Calculated properties

Mg₂Ni₃O₈ in C2/m (600 K) was studied in r²SCAN+U, where its upper cut-off frequency enclosing 50% of the integrated spectral thermal conductivity κ(ω) for 100 nm grains equals 126 1/cm and its upper cut-off frequency enclosing 90% of the integrated spectral thermal conductivity κ(ω) for 100 nm grains equals 287 1/cm.